First-principles data

isolated TiO₂(001) slab of 6 cation layers cleaved from bulk anatase (I41/amd), (2×2) surface cell of 57 Å², 3 H₂O adsorbed per side
functional: r2SCAN+rVV10
remark: not checked against measurements
mean bond length in cation layer 1 (counted from the surface, mean of both faces): 1.926 Å
mean bond length in cation layer 2 (counted from the surface, mean of both faces): 1.944 Å
mean bond length in cation layer 3 (counted from the surface, mean of both faces): 1.945 Å